Computed values

Rb₂HfO₃ (Cmc2₁) by r2SCAN meta-GGA → high-frequency dielectric constant 2.62, frequency of the lowest Γ-point optical mode 52 cm⁻¹, highest Γ-point phonon frequency including LO–TO splitting 799 cm⁻¹
W₃TeO₁₂ (R3̄) by r2SCAN+U → high-frequency dielectric constant 6.03, lowest optical phonon frequency -114 cm⁻¹, highest Γ-point phonon frequency including LO–TO splitting 1044 cm⁻¹, maximum refractive index n over all polarization directions 2.46, maximum principal value of the tungsten Born effective charge tensor 11.21 e
LiVO₃ (P2₁/c) by r2SCAN meta-GGA → high-frequency dielectric constant 3.59, frequency of the lowest Γ-point optical mode 52 cm⁻¹, highest Γ-point phonon frequency including LO–TO splitting 1040 cm⁻¹, mean wavenumber of the polar vibrational modes 207 cm⁻¹
NpWO₆ (Pc) by HSE06, on the structure from r2SCAN+U → high-frequency dielectric constant 4.58
RbSb₃Se₅ (P2₁/c) by r2SCAN meta-GGA → high-frequency dielectric constant 9.28
Cu(BF₄)F (P4/n) by HSE06, on the structure from r2SCAN+U+rVV10 → high-frequency dielectric constant 2.14
In5Ta5O4(CN2)F20 (P4/nmm) by HSE06 hybrid DFT → high-frequency dielectric constant 2.75, frequency of the lowest Γ-point optical mode -84 cm⁻¹, highest Γ-point phonon frequency including LO–TO splitting 2290 cm⁻¹
BS (I4/m) by r2SCAN meta-GGA → high-frequency dielectric constant 6.18, frequency of the lowest Γ-point optical mode 105 cm⁻¹, highest Γ-point phonon frequency including LO–TO splitting 967 cm⁻¹, mean wavenumber of the polar vibrational modes 607 cm⁻¹
Li15Cu9Ti8Ge4O36 (P-1) by r2SCAN+U → high-frequency dielectric constant 4.90, frequency of the lowest Γ-point optical mode 64 cm⁻¹, highest Γ-point phonon frequency including LO–TO splitting 789 cm⁻¹, birefringence Δn at zero frequency 1.54, wavenumber of the lowest infrared-active vibration 109 cm⁻¹
Na₂HfF₆ (P3̄m1) by r2SCAN0 → high-frequency dielectric constant 1.88, frequency of the lowest Γ-point optical mode -123 cm⁻¹, highest Γ-point phonon frequency including LO–TO splitting 633 cm⁻¹
InSi2P (P21) by r2SCAN meta-GGA → high-frequency dielectric constant 12.26
BaTi₂O₅ (Cmcm) by r2SCAN meta-GGA → high-frequency dielectric constant 5.47, frequency of the lowest Γ-point optical mode -94 cm⁻¹, highest Γ-point phonon frequency including LO–TO splitting 756 cm⁻¹
K₂NaSbSeS₃ (P2₁) by r2SCAN meta-GGA → high-frequency dielectric constant 4.12
Ga₄GeSe₄ (I4̄) by r2SCANh → high-frequency dielectric constant 7.80, frequency of the lowest Γ-point optical mode 83 cm⁻¹, highest Γ-point phonon frequency including LO–TO splitting 300 cm⁻¹
Sr₁₈NiTi₈O₃₆ (Fmmm) by r2SCAN meta-GGA → high-frequency dielectric constant 4.80, frequency of the lowest Γ-point optical mode 50 cm⁻¹, highest Γ-point phonon frequency including LO–TO splitting 826 cm⁻¹, birefringence Δn at zero frequency 3.56, wavenumber of the lowest infrared-active vibration 54 cm⁻¹
Ga₄SnS₄ (Pa3̄) by HSEsol → high-frequency dielectric constant 7.33, frequency of the lowest Γ-point optical mode 56 cm⁻¹, highest Γ-point phonon frequency including LO–TO splitting 375 cm⁻¹
SrZnTaN3 (Cc) by HSE06 hybrid DFT → high-frequency dielectric constant 5.23, frequency of the lowest Γ-point optical mode 102 cm⁻¹, highest Γ-point phonon frequency including LO–TO splitting 895 cm⁻¹
MgTi2O5 (C2/c) by r2SCAN meta-GGA → high-frequency dielectric constant 5.12, frequency of the lowest Γ-point optical mode 144 cm⁻¹, highest Γ-point phonon frequency including LO–TO splitting 894 cm⁻¹, wavenumber of the lowest infrared-active vibration 171 cm⁻¹, birefringence Δn at zero frequency 2.82
SiO2 (I-42d) by r2SCAN meta-GGA → high-frequency dielectric constant 2.15, frequency of the lowest Γ-point optical mode 142 cm⁻¹, highest Γ-point phonon frequency including LO–TO splitting 1236 cm⁻¹, mean wavenumber of the polar vibrational modes 563 cm⁻¹; vs experimental value: SiO2 (amorphous): electronic permittivity = 2.13 (293 K, square of refractive index)
chalcopyrite CuBSe₂ (I4̄2d) by HSE06 hybrid DFT → high-frequency dielectric constant 7.71, frequency of the lowest Γ-point optical mode 75 cm⁻¹, highest Γ-point phonon frequency including LO–TO splitting 626 cm⁻¹
NaBa4Al2B8O18Cl3 (P42nm) by r2SCAN meta-GGA → high-frequency dielectric constant 2.76, frequency of the lowest Γ-point optical mode 11 cm⁻¹, highest Γ-point phonon frequency including LO–TO splitting 1455 cm⁻¹, mean wavenumber of the polar vibrational modes 121 cm⁻¹
CaGa4O7 (C2/c) by r2SCANh → high-frequency dielectric constant 3.03, frequency of the lowest Γ-point optical mode 86 cm⁻¹, highest Γ-point phonon frequency including LO–TO splitting 849 cm⁻¹
MgZnP4 (P41) by HSEsol → high-frequency dielectric constant 7.62, frequency of the lowest Γ-point optical mode 53 cm⁻¹, highest Γ-point phonon frequency including LO–TO splitting 494 cm⁻¹
Al₅O₃(PO₄)₃ (C2) by r2SCAN meta-GGA → high-frequency dielectric constant 2.36, frequency of the lowest Γ-point optical mode 53 cm⁻¹, highest Γ-point phonon frequency including LO–TO splitting 1240 cm⁻¹
Sr₂Br₃F₁₃ (P1̄) by PBE0 → high-frequency dielectric constant 2.09, frequency of the lowest Γ-point optical mode 22 cm⁻¹, highest Γ-point phonon frequency including LO–TO splitting 628 cm⁻¹
Tl₂BiInS₄ (C2/m) by r2SCAN meta-GGA → high-frequency dielectric constant 10.39, lowest optical phonon frequency 36 cm⁻¹, highest Γ-point phonon frequency including LO–TO splitting 270 cm⁻¹, maximum refractive index n over all polarization directions 3.30, average Born effective charge of In 4.12 e
LiGaTi₂O₆ (C2/m) by r2SCAN meta-GGA → high-frequency dielectric constant 4.43, frequency of the lowest Γ-point optical mode -124 cm⁻¹, highest Γ-point phonon frequency including LO–TO splitting 739 cm⁻¹
V₅SbO₁₅ (P4/n) by r2SCAN meta-GGA → high-frequency dielectric constant 5.98
MgSn₃Ge₄Te₈ (R3m) by r2SCAN meta-GGA → high-frequency dielectric constant 41.95
BaTaNbO₆ (P1̄) by r2SCANh → high-frequency dielectric constant 3.66, frequency of the lowest Γ-point optical mode 42 cm⁻¹, highest Γ-point phonon frequency including LO–TO splitting 799 cm⁻¹
KNaSb₂Se₄ (P1) by r2SCAN meta-GGA → high-frequency dielectric constant 6.49
CsZr2Ti3NbO13 (P-1) by r2SCANh → high-frequency dielectric constant 3.29, frequency of the lowest Γ-point optical mode 17 cm⁻¹, highest Γ-point phonon frequency including LO–TO splitting 980 cm⁻¹